{"compound": "Ga7As5Sb2", "space_group": "Imm2", "system": "neutral Sb-on-As antisite (site 3 of 3), 28-atom cell, from the pure elements", "method": "PBEsol", "ΔEf [eV]": 0.5}
{"compound": "Sn7Ge4Si", "space_group": "P3m1", "system": "neutral Sn vacancy (site 7 of 7), 36-atom cell, from the pure elements", "method": "r2SCAN", "ΔEf [eV]": 2.8}
{"compound": "ordered Sn2SbTe0.5Se0.5", "space_group": "Fmm2", "system": "neutral vacant tin site (next to 2 Sb, 2 Se and 2 Te), 32-atom supercell, elemental reference states", "method": "PET-OMAD-S (machine-learned potential)", "ΔEf [eV]": 0.7}
{"compound": "La4Cu3S4O4", "space_group": "Fmm2", "system": "neutral O vacancy (site 1 of 2), 30-atom cell, from the pure elements", "method": "r2SCAN", "ΔEf [eV]": 3.5}
{"compound": "Al2GaPSb2", "space_group": "P1", "system": "neutral antisite phosphorus on the antimony sublattice (site 2 of 4), 24-atom supercell, elemental reference states", "method": "PBEsol", "ΔEf [eV]": -0.8}
{"compound": "Sc3Zn9Al2 intermetallic", "space_group": "C2/m", "system": "neutral antisite zinc on the aluminum sublattice, 28-atom supercell, elemental reference states", "method": "PET-OMAD-S (machine-learned potential)", "ΔEf [eV]": 0.1}
{"compound": "NiIrGe2Si2", "space_group": "R-3m", "system": "neutral vacant iridium site, 24-atom supercell, elemental reference states", "method": "PET-OMat-S (machine-learned potential)", "ΔEf [eV]": 1.8}
{"compound": "PtSTe", "space_group": "C2/m", "system": "neutral Pt-on-Te antisite, 36-atom cell, from the pure elements", "method": "HSE06", "remark": "doubtful: it includes the strain energy of another functional's geometry", "ΔEf [eV]": 1.3}
{"compound": "MoZrSi4C6", "space_group": "Pmm2", "system": "neutral vacant zirconium site, 48-atom supercell, elemental reference states", "method": "r²SCAN+SOC", "remark": "doubtful: it includes the strain energy of another functional's geometry", "ΔEf [eV]": 2.9}
{"compound": "Sc6Sn2O", "space_group": "P-3m1", "system": "neutral Sc-on-Sn antisite, 27-atom cell, from the pure elements", "method": "PBEsol", "ΔEf [eV]": 2.4}
{"compound": "tin platinum selenide (SnPtSe4)", "space_group": "P-3m1", "system": "neutral antisite selenium on the platinum sublattice, 24-atom supercell, elemental reference states", "method": "rev-vdW-DF2", "ΔEf [eV]": 1.6}
{"compound": "Mo3NbS3Se5", "space_group": "Cm", "system": "neutral vacant molybdenum site (next to 2 S and 4 Se), 24-atom supercell, elemental reference states", "method": "rVV10", "ΔEf [eV]": 4.6}